First-principles data

boron nitride [No. 216], $\mathrm{Co_{B}}$ defect, charge -1, spin 3/2, about Td symmetry, nucleus: B with 4 N at 1.50 to 1.58 Å, 2.59 Å from the atom with the most spin, mean of 12 alike / r2SCAN on HSE06 geometries / C$_Q$(¹¹B) -0.62 MHz / spin density integrated over the atom's Voronoi cell 0.008 electrons